Q: What does HISS give for PdNiSn (space group P4/nmm, no. 129)?
A: The calculated bandgap energy is 0.00 eV.